crystal, symmetry, method, volume-normalised absorption cross-section of a small spherical particle in water over 400–700 nm [μm²/μm³], volume-normalised absorption cross-section of a small spherical particle in water over 700–1350 nm [μm²/μm³]
hexagonal TmV6Sn6 intermetallic, P6/mmm, DFT-r2SCAN, 14, 5.6
monoclinic HfTi2Nb2 intermetallic, P2_1/m, DFT-r2SCAN, 14, 3.4